amorphous In-Ga-O with In:Ga = 1:2, Ga atom (bonded to 5 O; 3.61 Å from the defect) at an O vacancy holding two H (charge 0; as two H on metals; the missing O was bonded to 2 In and 1 Ga; nearest metals Ga at 1.9 Å, Ga at 2.7 Å, In at 2.9 Å, Ga at 3.2 Å and In at 3.3 Å) by r2SCAN (remark: not checked against measurements; a learned potential made the glass; with the core hole its sign may differ) -> initial-state gallium 1s core-electron binding energy minus its mean value in the film without defects -0.23 eV, initial-state Ga 1s core-level shift (CLS) from the same atom's binding energy in the pristine structure 0.22 eV